Computed values

gas-phase protolysis Ir(EtCp)(chd) + HI → Ir(chd)I + EtCpH, EtCpH: 1-ethylcyclopentadiene, chd: 1,3-cyclohexadiene by PBE0-D3(BJ)//ωB97X-D3(BJ) (remark: the same calculation in ωB97M-V missed its lab check on transition metals' reaction enthalpies) => reaction enthalpy at 298 K 77.9 kJ/mol
gas-phase conversion of SiH₂Cl₂ to SiH₂ClNHNH₂ via protonolysis by N₂H₄ with release of HCl by PW6B95-D3(BJ)//ωB97X-D3(BJ) => reaction enthalpy at 298 K 28.1 kJ/mol
the gas-phase reaction CH3N(CH3)CH2CHNCH3 → HN(CH3)2 + CH3NCCH2 by ωB97M(2)//PBE0-D3(BJ) (remark: not checked against measurements) => reaction enthalpy at 298 K 100.1 kJ/mol
gas-phase reaction Al(N(CH3)2)2I → Al(N(CH3)2)(CH3N)I + CH3 by CCSD(T)//PBE0-D3(BJ) (remark: not checked against measurements) => reaction enthalpy at 298 K 363.8 kJ/mol
gas-phase reaction Si(CH3)3(OH) → Si(CH2)(CH3)2 + H2O by r²SCAN+rVV10//PBE0-D3(BJ) (remark: not checked against measurements) => reaction enthalpy at 298 K 320.7 kJ/mol
gas-phase reaction AlH2(dmap) → AlH2(CH3N(CH2)CH3) + CH3CHO, dmap: 1-dimethylamino-2-propoxide by ωB97M(2)//PBE0-D3(BJ) (remark: not checked against measurements) => reaction enthalpy at 298 K 251.9 kJ/mol
gas-phase reaction between ScBr₃ and SiH₃ yielding ScBr₂ and SiH₃Br by abstraction by PW6B95-D3(BJ)//ωB97X-D3(BJ) (remark: the same calculation in ωB97M-V missed its lab check on transition metals' reaction enthalpies) => reaction enthalpy at 298 K 37.8 kJ/mol
gas-phase abstraction Ru(dmpd)2 + H → Ru(CH3C(CH2)CHC(CH2)CH2)(dmpd) + H2, dmpd: 2,4-dimethylpentadienyl by ωB97M-V//ωB97X-D3(BJ) (remark: this method missed its lab check on transition metals' reaction enthalpies) => reaction enthalpy at 298 K -27.5 kJ/mol, Gibbs energy of reaction at 100 °C and 1 bar -39.8 kJ/mol, Gibbs energy of reaction at 200 °C and 1 bar -42.8 kJ/mol, Gibbs energy of reaction at 300 °C and 1 bar -45.8 kJ/mol, Gibbs energy of reaction at 400 °C and 1 bar -48.7 kJ/mol
gas-phase reaction Zr(NMe2)3(OtBu) → Zr(NMe2)3(OH) + Me2C=CH2 by ωB97M(2)//PBE0-D3(BJ) (remark: not checked against measurements) => reaction enthalpy at 298 K 77.7 kJ/mol
the gas-phase reaction Al(CH3CH(CH2)CH3)2Cp → Al(CH3CH(CH2)CH3)Cp + CH3CH(CH2)CH3 by optB88-vdW//PBE0-D3(BJ) (remark: not checked against measurements) => reaction enthalpy at 298 K 287.8 kJ/mol
the gas-phase reaction Al(CH3CH(CH2)CH3)2F → Al(CH3CH(CH2)CH3)(CH3)F + CH3CHCH2 by optB88-vdW//PBE0-D3(BJ) (remark: not checked against measurements) => reaction enthalpy at 298 K 70.5 kJ/mol
gas-phase reaction WOCl4 + NH3 → WOCl3(NH2) + HCl by r²SCAN-D4//PBE0-D3(BJ) (remark: not checked against measurements) => reaction enthalpy at 298 K 29.0 kJ/mol
gas-phase reaction CHICO → CHI + CO by ωB97M-V//PBE0-D3(BJ) (remark: not checked against measurements; a ground state's spin is unsure) => reaction enthalpy at 298 K 282.6 kJ/mol
gas-phase reaction Si(OCH3)3(CH2CH2CH3) + Si(NH2)4 → Si(NH2)3(NHSi(OCH3)2(CH2CH2CH3)) + CH3OH, second reactant: a molecular model of an amino group; surface modeled: silicon nitride by PBE0-D3(BJ)//ωB97X-D3(BJ) (remark: not checked against measurements) => reaction enthalpy at 298 K 25.1 kJ/mol
gas-phase reaction Ir(allyl)(C2H4)2 + NH3 → Ir(NH2)(C2H4)2 + propene by r²SCAN-D4//PBE0-D3(BJ) (remark: not checked against measurements) => reaction enthalpy at 298 K 104.9 kJ/mol
gas-phase reaction CH3NC(CH3)NCO → CH3C(N)NCO + CH3 by PBE0-D3(BJ) (remark: not checked against measurements) => reaction enthalpy at 298 K 329.8 kJ/mol, reaction entropy at 298 K and 1 bar 167 J/(mol K)